DFT results

r2SCAN+rVV10 gives amorphous Sb43Ag7Se50 (remark: a learned potential made the glass; its conductivities tend to be high) a Cahill-Pohl minimum thermal conductivity at 300 K of 0.28 W/(m K), a Cahill-Pohl minimum thermal conductivity at high temperature of 0.28 W/(m K), a longitudinal speed of sound of 2.39 km/s and a transverse speed of sound of 1.23 km/s.